{"compound": "bare Ru(0001) versus methylated amorphous SiO2 (a model of SiOCH), with 2.8 Si-CH3 and 1.4 OH per nm²", "system": "initial uptake of tricarbonyl(2,3-dimethylbutadiene)ruthenium after the inhibitor aniline (100 Pa; a full layer wherever it stays), precursor at 10 Pa", "method": "transition-state theory on optB88-vdW//r²SCAN+rVV10 (no better than guessing on published processes)", "remark": "r2SCAN+rVV10 missed its lab check on sticking probabilities; first steps on ideal surfaces, not a film's selectivity; one patch of a glass that a learned potential made; the slab may have a lower form; this approach missed its lab check on selectivity; uptake on Ru(0001) may be too high; uptake on SiOCH is rough", "base-10 logarithm of the uptake rate on Ru(0001) relative to SiOCH at 150 °C": 10.5}